First-principles data

crystal; space group; case; theory; remark; result
Ti3Pt2NiSi3; P3m1; (11-20) surface, 8.1 Å film; PBEsol; -; ionisation energy 3.88 eV
ordered HfS0.75Se1.25; No. 6; P-for-Se substitution (site 2 of 5), 1/10 substitution; HSE06+D3(BJ); doubtful; calculated largest spacing between adjacent energy levels near the Fermi level 0.942 eV
Ti4Ni3PtGe4; No. 215; -; r2SCAN; -; effective mass of electrons 0.82 m_e
Hf8C4N; No. 166; Bi-for-Hf substitution (3-fold site), 1/16 substitution; PBEsol; -; electronic DOS in a window of about ±0.4 eV centered on the Fermi energy 0.414 states/eV per atom
Sc6FeZn5; No. 71; -; PBEsol; -; softest optical mode frequency at q = 0 (negative if unstable) 61.14 cm^-1
V3Ag2SbS6; No. 157; Cl-for-S substitution (3-fold site), 1/18 substitution; r2SCAN; -; "unit-cell edge length a 5.469 angstrom; cell parameter along the c axis 8.201 angstrom; average nearest-neighbor distance at the 3-coordinate dopant site 2.384 angstrom; change in cell volume per atom 0.565 %"
NbCo; No. 194; (10-10) slab, film 8.6 angstroms in thickness; r2SCAN; -; electronic DOS in a window of about ±0.2 eV centered on the Fermi energy 1.153 states/eV per atom
B7N4P3; No. 44; -; PBEsol; -; "Hill shear modulus 227.8 GPa; E_VRH 525.0 GPa; VRH Poisson's ratio 0.152; empirical Vickers hardness estimate 34.40 GPa"